r2SCAN+rVV10 run on Cl-terminated Ge(110), neutral Si atom on Ge's site, 1.36 nm² cell (remark: includes the strain of a crowded layer) finished: mean Si–host bond length ⟨d⟩ at a site in the outermost atomic layer = 2.37 Å, ⟨d(Si–host)⟩ for Si in atomic layer 2 = 2.38 Å, d_mean of the Si–host bonds, Si in the 3rd atomic layer = 2.41 Å, mean length of the Si atom's bonds to the host (in the fourth atomic layer) = 2.41 Å, average bond length between a Si atom in the sixth atomic layer and its host neighbors = 2.41 Å